Relaxed structures from a DFT study of Co substituting for Ti at the (113) twin boundary in C54 TiSi2

They can include metastable forms and reference structures, such as a clean host or a free molecule. Learned potentials proposed many of the starting structures, and made any amorphous part.

A slab (1 Co, 96 Si and 47 Ti atoms, net moment 0.6 μB), relaxed in r2SCAN with the first 20 atoms held:
144
Lattice="9.5151 0 0 3.6002 7.5218 0 0 0 40.75" pbc="T T F"
Si 5.832 3.123 18.405
Si 10.589 3.123 18.405
Si 4.633 6.003 18.535
Si 9.391 6.003 18.535
Ti 3.577 1.875 18.972
Ti 8.335 1.875 18.972
Si 1.158 0.936 19.682
Si 5.915 0.936 19.682
Ti 2.395 4.929 19.682
Ti 7.152 4.929 19.682
Si 4.847 6.037 20.796
Si 9.605 6.037 20.796
Si 2.337 2.722 20.983
Si 7.095 2.722 20.983
Si 7.171 7.128 21.169
Si 11.928 7.128 21.169
Ti 4.743 3.61 21.492
Ti 9.501 3.61 21.492
Ti 1.103 0.764 22.145
Ti 5.861 0.764 22.145
Si 3.613 1.438 6.501
Si 8.37 1.438 6.501
Si 5.987 4.774 6.723
Si 10.744 4.774 6.723
Si 1.203 0.368 7.07
Si 5.961 0.368 7.07
Ti 3.626 3.853 7.303
Ti 8.383 3.853 7.304
Si 5.995 2.652 7.943
Si 10.753 2.652 7.944
Ti 7.216 6.765 7.853
Ti 11.974 6.765 7.853
Si 4.798 5.712 8.592
Si 9.555 5.711 8.593
Si 3.583 1.589 8.893
Si 8.34 1.589 8.894
Si 2.404 4.487 9.41
Si 7.162 4.487 9.41
Ti 1.212 0.486 9.661
Ti 5.97 0.486 9.661
Ti 4.811 3.353 10.213
Ti 9.569 3.353 10.214
Si 7.216 6.82 10.403
Si 11.974 6.82 10.403
Si 2.438 2.229 11.026
Si 7.195 2.23 11.026
Si 4.76 5.723 11.156
Si 9.518 5.723 11.156
Si 4.736 1.112 11.779
Si 9.494 1.112 11.779
Ti 2.406 4.583 11.959
Ti 7.164 4.583 11.959
Ti 5.988 7.487 12.543
Ti 10.745 7.487 12.543
Si 4.803 3.428 12.765
Si 9.56 3.428 12.765
Si 3.641 6.334 13.337
Si 8.398 6.334 13.337
Si 2.361 2.324 13.533
Si 7.119 2.324 13.533
Si 5.945 5.223 14.09
Si 10.703 5.223 14.09
Ti 4.767 1.169 14.316
Ti 9.525 1.169 14.316
Ti 3.588 4.081 14.92
Ti 8.346 4.081 14.92
Si 2.418 0.014 15.095
Si 7.175 0.014 15.095
Si 5.989 2.918 15.717
Si 10.747 2.917 15.717
Si 3.559 6.45 15.858
Si 8.316 6.45 15.858
Si 3.535 1.816 16.439
Si 8.293 1.816 16.439
Ti 5.987 5.265 16.627
Ti 10.745 5.264 16.628
Ti 1.187 0.714 17.243
Ti 5.945 0.714 17.243
Si 3.605 4.074 17.487
Si 8.362 4.074 17.487
Si 7.143 7.067 18.029
Si 11.901 7.067 18.029
Si 2.36 4.873 22.314
Si 7.114 4.873 22.312
Si 8.287 1.902 22.945
Si 3.53 1.903 22.95
Si 4.798 5.926 23.193
Si 9.554 5.931 23.191
Si 5.937 3.076 23.692
Si 10.695 3.076 23.689
Ti 7.148 7.057 23.85
Ti 11.908 7.06 23.851
Ti 3.536 4.166 24.49
Ti 8.294 4.169 24.483
Si 1.136 0.719 24.682
Si 5.892 0.722 24.681
Si 5.934 5.319 25.299
Si 10.694 5.323 25.289
Si 3.591 1.811 25.462
Si 8.348 1.816 25.454
Si 3.602 6.434 26.028
Si 8.361 6.436 26.025
Ti 5.941 2.95 26.243
Ti 10.701 2.958 26.239
Ti 2.354 0.058 26.827
Ti 7.112 0.07 26.822
Si 3.54 4.11 27.025
Si 8.287 4.115 27.011
Si 4.713 1.201 27.638
Si 9.462 1.212 27.624
Si 5.966 5.229 27.782
Si 10.714 5.249 27.759
Si 2.419 2.288 28.372
Si 7.175 2.306 28.388
Ti 3.601 6.38 28.576
Ti 8.344 6.373 28.573
Ti 9.528 3.468 29.111
Ti 4.765 3.457 29.156
Si 5.957 7.501 29.401
Si 10.716 7.513 29.379
Si 2.373 4.569 29.814
Si 7.107 4.601 29.893
Si 4.778 1.071 30.214
Si 9.591 1.104 30.169
Si 9.533 5.778 30.729
Si 4.752 5.726 30.754
Ti 2.424 2.254 30.939
Ti 7.167 2.238 30.964
Si 9.491 3.457 31.591
Ti 7.1 6.864 31.619
Ti 11.884 6.957 31.568
Si 4.815 3.417 31.673
Si 2.397 4.54 32.179
Si 7.28 4.422 32.275
Si 5.895 0.448 32.368
Si 1.095 0.592 32.46
Si 8.667 1.973 33.294
Co 10.808 2.892 33.282
Ti 4.665 5.605 33.28
Ti 9.493 5.55 33.254
Ti 6.156 2.736 33.731
Si 3.566 2.837 33.682
Si 7.037 5.569 34.218
Si 2.319 4.813 34.484

A slab (96 Si and 48 Ti atoms), relaxed in r2SCAN with the first 20 atoms held:
144
Lattice="9.5151 0 0 3.6002 7.5218 0 0 0 40.75" pbc="T T F"
Si 5.832 3.123 18.405
Si 10.589 3.123 18.405
Si 4.633 6.003 18.535
Si 9.391 6.003 18.535
Ti 3.577 1.875 18.972
Ti 8.335 1.875 18.972
Si 1.158 0.936 19.682
Si 5.915 0.936 19.682
Ti 2.395 4.929 19.682
Ti 7.152 4.929 19.682
Si 4.847 6.037 20.796
Si 9.605 6.037 20.796
Si 2.337 2.722 20.983
Si 7.095 2.722 20.983
Si 7.171 7.128 21.169
Si 11.928 7.128 21.169
Ti 4.743 3.61 21.492
Ti 9.501 3.61 21.492
Ti 1.103 0.764 22.145
Ti 5.861 0.764 22.145
Si 3.612 1.437 6.501
Si 8.37 1.437 6.501
Si 5.986 4.773 6.723
Si 10.743 4.773 6.723
Si 1.202 0.367 7.07
Si 5.96 0.367 7.07
Ti 3.625 3.852 7.304
Ti 8.382 3.852 7.304
Si 5.993 2.651 7.944
Si 10.751 2.651 7.944
Ti 7.215 6.764 7.853
Ti 11.972 6.764 7.853
Si 4.797 5.711 8.592
Si 9.554 5.711 8.592
Si 3.581 1.588 8.894
Si 8.339 1.588 8.894
Si 2.403 4.486 9.41
Si 7.161 4.486 9.41
Ti 1.211 0.486 9.661
Ti 5.968 0.486 9.661
Ti 4.81 3.352 10.214
Ti 9.568 3.352 10.214
Si 7.215 6.819 10.404
Si 11.973 6.819 10.404
Si 2.436 2.229 11.026
Si 7.194 2.229 11.026
Si 4.759 5.723 11.156
Si 9.517 5.723 11.156
Si 4.735 1.111 11.779
Si 9.493 1.111 11.779
Ti 2.405 4.582 11.959
Ti 7.163 4.582 11.959
Ti 5.987 7.486 12.543
Ti 10.744 7.486 12.543
Si 4.802 3.428 12.766
Si 9.559 3.428 12.765
Si 3.64 6.334 13.337
Si 8.397 6.334 13.337
Si 2.36 2.324 13.533
Si 7.118 2.324 13.533
Si 5.945 5.222 14.09
Si 10.702 5.222 14.09
Ti 4.767 1.169 14.316
Ti 9.524 1.169 14.316
Ti 3.587 4.081 14.92
Ti 8.345 4.081 14.92
Si 2.417 0.013 15.095
Si 7.175 0.013 15.095
Si 5.989 2.917 15.717
Si 10.746 2.917 15.717
Si 3.559 6.45 15.858
Si 8.316 6.45 15.858
Si 3.534 1.815 16.439
Si 8.292 1.816 16.439
Ti 5.986 5.264 16.627
Ti 10.744 5.264 16.627
Ti 1.187 0.714 17.243
Ti 5.944 0.714 17.243
Si 3.604 4.074 17.487
Si 8.362 4.074 17.487
Si 7.143 7.067 18.029
Si 11.901 7.067 18.029
Si 2.361 4.873 22.316
Si 7.118 4.875 22.311
Si 3.53 1.904 22.949
Si 8.289 1.902 22.945
Si 4.798 5.929 23.193
Si 9.558 5.931 23.192
Si 5.938 3.079 23.686
Si 10.695 3.077 23.691
Ti 7.151 7.06 23.849
Ti 11.91 7.059 23.852
Ti 3.538 4.166 24.492
Ti 8.297 4.17 24.484
Si 1.14 0.721 24.683
Si 5.894 0.725 24.679
Si 5.94 5.325 25.293
Si 10.694 5.324 25.296
Si 3.598 1.811 25.461
Si 8.348 1.819 25.452
Si 3.608 6.433 26.029
Si 8.362 6.444 26.026
Ti 5.944 2.959 26.228
Ti 10.708 2.957 26.24
Ti 2.36 0.066 26.83
Ti 7.114 0.067 26.819
Si 3.539 4.109 27.031
Si 8.304 4.123 27.013
Si 4.708 1.223 27.646
Si 9.474 1.206 27.613
Si 5.961 5.238 27.768
Si 10.726 5.241 27.774
Si 7.179 2.314 28.347
Si 2.418 2.288 28.4
Ti 3.602 6.378 28.577
Ti 8.351 6.391 28.572
Ti 9.526 3.47 29.141
Ti 4.777 3.46 29.155
Si 7.107 0.004 29.38
Si 5.962 7.501 29.409
Si 2.385 4.571 29.85
Si 7.112 4.628 29.854
Si 9.569 1.089 30.136
Si 4.812 1.086 30.237
Si 4.777 5.712 30.74
Si 9.54 5.764 30.727
Ti 7.149 2.276 30.877
Ti 2.395 2.242 30.984
Ti 11.911 6.884 31.54
Ti 7.131 6.888 31.625
Si 4.828 3.406 31.674
Si 9.467 3.383 31.655
Si 2.289 4.477 32.225
Si 7.277 4.464 32.222
Si 1.067 0.504 32.352
Si 6.029 0.555 32.464
Si 8.37 1.641 33.08
Ti 4.741 5.6 33.26
Ti 9.545 5.65 33.253
Ti 10.597 2.824 33.751
Ti 6.165 2.917 33.782
Si 3.609 3.032 33.789
Si 7.114 5.554 34.215
Si 11.919 5.246 34.408

A slab (1 Co, 96 Si and 47 Ti atoms, net moment 0.4 μB), relaxed in r2SCAN with the first 20 atoms held:
144
Lattice="9.5151 0 0 3.6002 7.5218 0 0 0 40.75" pbc="T T F"
Si 5.832 3.123 18.405
Si 10.589 3.123 18.405
Si 4.633 6.003 18.535
Si 9.391 6.003 18.535
Ti 3.577 1.875 18.972
Ti 8.335 1.875 18.972
Si 1.158 0.936 19.682
Si 5.915 0.936 19.682
Ti 2.395 4.929 19.682
Ti 7.152 4.929 19.682
Si 4.847 6.037 20.796
Si 9.605 6.037 20.796
Si 2.337 2.722 20.983
Si 7.095 2.722 20.983
Si 7.171 7.128 21.169
Si 11.928 7.128 21.169
Ti 4.743 3.61 21.492
Ti 9.501 3.61 21.492
Ti 1.103 0.764 22.145
Ti 5.861 0.764 22.145
Si 3.62 1.437 6.5
Si 8.378 1.437 6.5
Si 5.986 4.774 6.723
Si 10.744 4.774 6.723
Si 1.206 0.368 7.07
Si 5.964 0.368 7.07
Ti 3.625 3.853 7.303
Ti 8.383 3.853 7.303
Si 5.994 2.652 7.944
Si 10.752 2.652 7.944
Ti 7.216 6.765 7.853
Ti 11.973 6.765 7.853
Si 4.797 5.711 8.592
Si 9.555 5.711 8.592
Si 3.582 1.589 8.893
Si 8.339 1.589 8.893
Si 2.404 4.487 9.41
Si 7.162 4.487 9.41
Ti 1.212 0.486 9.661
Ti 5.969 0.486 9.661
Ti 4.811 3.353 10.213
Ti 9.569 3.353 10.213
Si 7.216 6.82 10.403
Si 11.973 6.82 10.403
Si 2.437 2.23 11.026
Si 7.195 2.23 11.026
Si 4.76 5.723 11.156
Si 9.517 5.723 11.156
Si 4.736 1.112 11.779
Si 9.493 1.112 11.779
Ti 2.406 4.583 11.959
Ti 7.163 4.583 11.959
Ti 5.987 7.487 12.543
Ti 10.745 7.487 12.543
Si 4.802 3.429 12.765
Si 9.56 3.429 12.765
Si 3.64 6.334 13.337
Si 8.398 6.334 13.337
Si 2.361 2.324 13.533
Si 7.118 2.324 13.533
Si 5.945 5.223 14.09
Si 10.703 5.223 14.09
Ti 4.767 1.169 14.315
Ti 9.524 1.169 14.315
Ti 3.588 4.081 14.92
Ti 8.345 4.081 14.92
Si 2.417 0.014 15.095
Si 7.175 0.014 15.095
Si 5.989 2.918 15.717
Si 10.746 2.917 15.717
Si 3.559 6.45 15.858
Si 8.316 6.45 15.858
Si 3.534 1.816 16.439
Si 8.292 1.816 16.439
Ti 5.987 5.265 16.627
Ti 10.744 5.265 16.627
Ti 1.187 0.714 17.243
Ti 5.945 0.714 17.243
Si 3.604 4.074 17.487
Si 8.362 4.074 17.487
Si 7.143 7.067 18.029
Si 11.901 7.067 18.027
Si 2.358 4.873 22.314
Si 7.115 4.874 22.312
Si 8.29 1.901 22.945
Si 3.531 1.903 22.951
Si 4.798 5.928 23.192
Si 9.559 5.928 23.194
Si 5.937 3.077 23.688
Si 10.695 3.077 23.691
Ti 7.15 7.058 23.848
Ti 11.907 7.058 23.851
Ti 3.538 4.166 24.486
Ti 8.296 4.168 24.485
Si 1.139 0.719 24.682
Si 5.891 0.723 24.679
Si 5.936 5.32 25.293
Si 10.692 5.324 25.308
Si 3.59 1.814 25.461
Si 8.344 1.817 25.452
Si 3.604 6.431 26.027
Si 8.362 6.438 26.025
Ti 5.942 2.953 26.235
Ti 10.703 2.956 26.242
Ti 2.358 0.064 26.828
Ti 7.114 0.064 26.815
Si 3.526 4.114 27.028
Si 8.305 4.119 27.015
Si 4.71 1.212 27.643
Si 9.473 1.204 27.613
Si 5.959 5.23 27.765
Si 10.759 5.232 27.802
Si 2.404 2.305 28.394
Si 7.175 2.311 28.369
Ti 3.592 6.37 28.576
Ti 8.348 6.378 28.573
Ti 9.521 3.476 29.14
Ti 4.758 3.466 29.151
Si 7.089 0.011 29.359
Si 5.979 7.487 29.396
Si 7.109 4.603 29.864
Si 2.359 4.612 29.994
Si 9.575 1.12 30.122
Si 4.803 1.087 30.205
Si 4.792 5.69 30.728
Si 9.572 5.752 30.725
Ti 7.169 2.245 30.935
Ti 2.432 2.263 30.971
Ti 11.955 6.859 31.448
Si 4.841 3.374 31.64
Ti 7.141 6.881 31.608
Si 9.461 3.443 31.667
Si 7.267 4.448 32.236
Si 1.169 0.472 32.261
Si 6.028 0.476 32.394
Si 2.227 4.61 32.654
Si 8.553 1.528 33.163
Co 1.257 2.584 33.186
Ti 4.616 5.622 33.251
Ti 9.389 5.634 33.28
Si 3.583 2.907 33.587
Ti 6.162 2.822 33.748
Si 11.614 6.665 34.035
Si 6.96 5.488 34.239

A slab (1 Co, 96 Si and 47 Ti atoms), relaxed in r2SCAN with the first 20 atoms held:
144
Lattice="9.5151 0 0 3.6002 7.5218 0 0 0 40.75" pbc="T T F"
Si 5.832 3.123 18.405
Si 10.589 3.123 18.405
Si 4.633 6.003 18.535
Si 9.391 6.003 18.535
Ti 3.577 1.875 18.972
Ti 8.335 1.875 18.972
Si 1.158 0.936 19.682
Si 5.915 0.936 19.682
Ti 2.395 4.929 19.682
Ti 7.152 4.929 19.682
Si 4.847 6.037 20.796
Si 9.605 6.037 20.796
Si 2.337 2.722 20.983
Si 7.095 2.722 20.983
Si 7.171 7.128 21.169
Si 11.928 7.128 21.169
Ti 4.743 3.61 21.492
Ti 9.501 3.61 21.492
Ti 1.103 0.764 22.145
Ti 5.861 0.764 22.145
Si 3.621 1.438 6.501
Si 8.374 1.437 6.5
Si 5.986 4.774 6.723
Si 10.744 4.774 6.722
Si 1.206 0.369 7.071
Si 5.963 0.367 7.07
Ti 3.626 3.853 7.303
Ti 8.383 3.853 7.303
Si 5.995 2.652 7.944
Si 10.751 2.652 7.944
Ti 7.216 6.765 7.853
Ti 11.974 6.765 7.853
Si 4.798 5.711 8.593
Si 9.555 5.712 8.591
Si 3.582 1.589 8.893
Si 8.34 1.589 8.893
Si 2.405 4.487 9.41
Si 7.162 4.487 9.41
Ti 1.212 0.486 9.661
Ti 5.97 0.486 9.661
Ti 4.811 3.353 10.214
Ti 9.569 3.353 10.214
Si 7.216 6.82 10.403
Si 11.974 6.82 10.403
Si 2.437 2.23 11.026
Si 7.195 2.23 11.026
Si 4.76 5.723 11.156
Si 9.518 5.723 11.156
Si 4.736 1.112 11.779
Si 9.494 1.112 11.779
Ti 2.406 4.583 11.959
Ti 7.164 4.583 11.959
Ti 5.987 7.487 12.543
Ti 10.745 7.487 12.543
Si 4.802 3.429 12.765
Si 9.56 3.429 12.766
Si 3.64 6.334 13.337
Si 8.398 6.334 13.337
Si 2.361 2.324 13.533
Si 7.119 2.324 13.533
Si 5.945 5.223 14.09
Si 10.703 5.223 14.09
Ti 4.767 1.169 14.316
Ti 9.525 1.169 14.316
Ti 3.588 4.081 14.92
Ti 8.345 4.081 14.92
Si 2.417 0.014 15.095
Si 7.175 0.014 15.095
Si 5.989 2.917 15.717
Si 10.746 2.917 15.717
Si 3.559 6.45 15.858
Si 8.316 6.45 15.858
Si 3.535 1.816 16.439
Si 8.292 1.816 16.439
Ti 5.987 5.264 16.627
Ti 10.744 5.264 16.627
Ti 1.187 0.714 17.243
Ti 5.945 0.714 17.244
Si 3.605 4.074 17.487
Si 8.362 4.074 17.487
Si 7.144 7.067 18.028
Si 11.901 7.067 18.028
Si 2.36 4.873 22.313
Si 7.116 4.873 22.315
Si 3.533 1.902 22.947
Si 8.289 1.905 22.948
Si 4.8 5.926 23.194
Si 9.554 5.928 23.192
Si 5.938 3.076 23.693
Si 10.695 3.078 23.688
Ti 7.148 7.057 23.849
Ti 11.907 7.059 23.847
Ti 3.539 4.165 24.489
Ti 8.296 4.165 24.489
Si 1.135 0.722 24.677
Si 5.896 0.721 24.681
Si 5.933 5.319 25.311
Si 10.695 5.321 25.29
Si 3.59 1.817 25.46
Si 8.347 1.816 25.461
Si 3.603 6.433 26.02
Si 8.366 6.429 26.019
Ti 5.949 2.95 26.246
Ti 10.705 2.958 26.235
Ti 2.356 0.056 26.809
Ti 7.117 0.066 26.826
Si 3.555 4.115 27.028
Si 8.292 4.116 27.035
Si 4.722 1.202 27.622
Si 9.474 1.212 27.617
Si 5.99 5.214 27.805
Si 10.715 5.233 27.765
Si 2.414 2.311 28.366
Si 7.168 2.315 28.417
Ti 3.586 6.38 28.56
Ti 8.329 6.368 28.556
Ti 4.758 3.456 29.185
Ti 9.529 3.46 29.16
Si 2.319 0.005 29.34
Si 10.72 7.512 29.39
Si 2.324 4.631 29.89
Si 7.135 4.59 30.014
Si 4.799 1.068 30.138
Si 9.568 1.093 30.16
Si 9.567 5.723 30.639
Si 4.797 5.72 30.705
Ti 2.429 2.249 30.92
Ti 7.188 2.198 31.015
Ti 7.086 6.861 31.463
Ti 11.894 6.877 31.592
Si 9.58 3.473 31.69
Si 4.855 3.325 31.771
Si 2.764 4.411 32.21
Si 1.107 0.55 32.322
Si 5.742 0.308 32.378
Si 7.292 4.494 32.557
Co 9.421 5.631 32.844
Si 3.72 1.506 33.176
Ti 4.838 5.707 33.233
Si 8.665 1.927 33.274
Ti 6.208 2.466 33.658
Ti 1.449 2.912 33.711
Si 11.464 5.544 34.018
Si 7.456 6.417 33.992
